First-principles data

Crystal; Space group; System; Theory; Remark; Result
monoclinic InPt2Si2 (indium platinum silicide); C2/m; -; rev-vdW-DF2; without LO-TO splitting; highest zone-center phonon 411 cm-1
CsAgTe; P4/nmm; -; PET-OMAD-S (machine-learned potential); -; formation energy -0.60 eV/atom
trigonal AlIn5P4Sb2; P3m1; [1-100] axis strained by +1.5%, remaining dimensions unchanged; GAM; -; "energy relative to the unstrained cell 1.421 meV/atom; uniaxial stress, positive in tension 1.155 GPa"
orthorhombic Ru-Al compound RuAl2; Pnma; -; GGA-PBEsol; without LO-TO splitting; highest zone-center phonon 428 cm-1
cubic Y-Pt-Au compound Y2PtAu; Fm-3m; -; LDA; -; formation energy -1.05 eV/atom
CsBiS2; R3m; -; GGA-PBEsol; -; "lowest optical phonon at the zone centre (negative if imaginary) 44.38 cm⁻¹; mean electronic relative permittivity 7.913; long-wavelength refractive index (mean over directions) 2.813"
tetragonal Ta-Rh-Ni compound TaRhNi2; P4/mmm; -; HSE; doubtful: it includes the strain energy of another functional's geometry; formation energy -0.48 eV/atom
Hf2Pb; Cmcm; -; MACE-MPA-0 (machine-learned potential); -; lowest optical phonon at the zone centre (negative if imaginary) 52.92 cm⁻¹
ScSe; P63/mmc; on the lattice of ScTe; OFR2; -; "density of states within about 0.2 eV of the Fermi level 0.833 states/eV per atom; mean Fermi velocity 2.966 10⁵ m/s"
SiSn; R-3m; -; HSE03; -; density of states within about 0.2 eV of the Fermi level 0.153 states/eV per atom
tetragonal Ni6Ga4AlSi (nickel gallium aluminum silicide); I4/mmm; -; MACE-MPA-0 (machine-learned potential); -; bulk modulus 158 GPa
trigonal SrAl2C2 (strontium aluminum carbide); P-3m1; -; rSCAN; -; formation energy -0.26 eV/atom
cubic Cs2RbIrH6 (cesium rubidium iridium hydride); Fm-3m; -; GGA-PBEsol; -; electron effective mass 0.74 m_e
TaCo3; Pmmn; -; PBEsol+SOC; -; magnetic moment 0.59 μB/atom
orthorhombic Al2Ga2As3P; Cmm2; -; LDA; -; formation energy -0.41 eV/atom
tetragonal W-Ni-Mg compound WNi3Mg2; P4/mmm; -; r²SCAN; without LO-TO splitting; highest zone-center phonon 293 cm-1